Computed values

| formula | space group | system | functional | remark | result |
|---|---|---|---|---|---|
| monoclinic Sn5Cu3Au3Pd | #8 | V_Sn^{0} defect (site 1 of 5), 36-atom cell, from the pure elements | DFT-LDA | doubtful: it includes the strain energy of another functional's geometry | formation energy E_f 2.1 eV |
| monoclinic PdPtTe2Se2 (010) | #14 | 13.0 Å film | HSE06 hybrid DFT | doubtful: it includes the strain energy of another functional's geometry | E_surf 0.3 J m⁻² |
| orthorhombic Cu5NiPt2 | #47 | - | vdW-DF-cx | - | density of states N(E) averaged over approximately EF ± 0.4 eV 0.924 states/eV per atom |
| monoclinic Pt3ZrS3Se5 | #6 | P_S defect (next to 2 Pt and 1 Zr), 1 in 6 | r2SCAN meta-GGA | doubtful: it includes the strain energy of another functional's geometry | substitution energy E_sub 1.6 eV |
| orthorhombic Co10RhIr5 | #21 | - | r2SCAN meta-GGA | - | density of states N(E) averaged over approximately EF ± 0.4 eV 0.944 states/eV per atom; spin polarisation in the vicinity of the Fermi level -44.14 %; max. atomic spin moment ms 2.119 μ_B; energy relative to the composition-weighted average of Rh3Co5 and Ir3Co5 in their I-4m2 forms -2.275 meV per atom |
| Hf2AgCu | P4mm | - | r2SCAN+SOC | - | density of states N(E) averaged over approximately EF ± 0.2 eV 0.522 states/eV per atom; mean magnitude of the group velocity on the Fermi surface 4.580 10⁵ m/s |
| MgZn3Te4 | P3m1 | (11-20) surface, 6.5 Å film | GAM | - | ionization potential (IP) 5.4 eV |
| AlCoRh2 | - | slab cut parallel to the (11-20) plane, about 8 Å thick, with Ni for the outermost Al | HSE06 hybrid DFT | - | magnetization M 0.9 Bohr magnetons per atom |